Calculated properties

According to r2SCAN meta-GGA, La2AuZnSiGe (P-6m2) (1 + 1 superlattice) has a near-Fermi-level density of states (DOS, window half-width ≈ 0.4 eV) of 0.603 states/eV per atom. According to GGA-PBEsol, ZnAsP (R3m, no. 160) has a volume of 17.1 A^3/atom. At the SOGGA level, ordered InAs₀.₅P₀.₅ (P4/mmm, no. 123) (1/1 superlattice) shows a volume of 21.2 A^3/atom. At the GGA-PBEsol level, Au₂In₂Sn (P3m1, no. 156) shows a near-Fermi-level density of states (DOS, window half-width ≈ 0.4 eV) of 0.403 states/eV per atom. At the PET-OMat-S (machine-learned potential) level, SrNiSnGe₂ (I4mm, no. 107) shows a volume of 21.4 A^3/atom. In experiments on TaB2 (P6/mmm), the formation enthalpy is -209.2 kJ/mol (hexagonal, 298 K). According to GGA-PBEsol, AlB2-type TaB₂ has an E_form of -0.71 eV per atom. At the PBEsol+DMFT level, Ti₂Au (I4/mmm, no. 139) shows a largest long-lived d-shell local moment in the paramagnetic state of 0.097 Bohr magnetons, a max. instantaneous d moment of 1.662 Bohr magnetons and a mass enhancement m*/m of 1.166. At the SevenNet-l3i5 (machine-learned potential) level, Ge₂HfZrO₆ (Pc, no. 7) (2/2 superlattice) shows an E_form of -2.43 eV per atom. According to r2SCAN meta-GGA, CoNiSi₂ (P2₁/m, no. 11) (1/1 superlattice) has a near-Fermi-level density of states (DOS, window half-width ≈ 0.4 eV) of 0.323 states/eV per atom. At the PBEsol+DMFT level, Pt4NiCu3 (P4/mmm) shows a largest long-lived d-shell local moment in the paramagnetic state of 0.429 Bohr magnetons, a max. instantaneous d moment of 1.082 Bohr magnetons and a mass enhancement m*/m of 1.328. At the BLYP level, PtIn2 (Fm-3m) shows a near-Fermi-level density of states (DOS, window half-width ≈ 0.4 eV) of 0.388 states/eV per atom. At the GGA-PBEsol level, Hf₂RuRh (P4/mmm, no. 123) (4/4 superlattice) shows an E_form of -0.80 eV per atom.